formula & system & method & remark & result \\
\hline
a-In–Ga–Zn–O with cation ratio In:Ga:Zn = 3:1:2 & O atom (bonded to 4 In; 3.65 Å from the defect) at an O vacancy (charge +2; the missing O was bonded to 1 In, 2 Ga and 1 Zn; nearest metals Zn at 2.0 Å, In at 2.1 Å, Ga at 2.2 Å, Ga at 2.3 Å and In at 3.7 Å) & DFT-r2SCAN & not checked against measurements; a learned potential made the glass; includes a lasting rearrangement of the glass; without the cell's charged background, about 0.2 eV higher per unit of positive charge; with the core hole its sign may differ & initial-state O 1s binding-energy shift (relative to its element's mean in the defect-free film) -0.32 eV; initial-state O 1s binding-energy shift (relative to the same atom without the defect) -0.11 eV \\
α-cristobalite SiO$_2$(101) surface with 4.9 single silanol groups per nm² & band of the antisymmetric deformation of SiH3 bonded to O (2 modes per cell) at the reacting site after the step Hf-O-H* + SiH3(NiPr2) → Hf-O-SiH3* + HNiPr2 (earlier: HfCl4 binds at O-H and loses Cl as HCl, then H2O replaces the grafted group's Cl with OH, releasing HCl (three times)), A$_{cell}$ = 1.6 nm² & rev-vdW-DF2 & such values missed their lab check in r2SCAN+rVV10; the product may have lower forms & harmonic wavenumber (intensity-weighted mean) 928 cm-1 \\